Within PBEsol, AlB$_{2}$P$_{2}$Sb in No. 156 (at the lattice parameters of GaB$_{2}$P$_{2}$Sb) (remark: without LO-TO splitting) is found to have a highest optical phonon frequency at Γ of 717 1/cm.